Computed values

MoNbSeTe₃ (#156) was studied in r2SCAN+rVV10 (remark: doubtful: two programs disagree under rVV10), where its DOS within ~0.2 eV of EF equals 0.263 states/eV per atom.